Calculated properties

Within r2SCAN on HSE06 geometries, Zn on Ga's site next to a vacancy of N in wurtzite GaN (P63mc) (charge +1, spin 1/2, about Cs symmetry, nucleus: Ga with 4 N at 1.93 to 1.98 Å, 3.08 Å from the atom with the most spin, mean of 2 alike) (remark: this charge is never the stable one) is found to have a ⁶⁹Ga quadrupolar coupling constant C_Q of 10.9 MHz and an atomic spin population (Voronoi partitioning) of 0.005 electrons.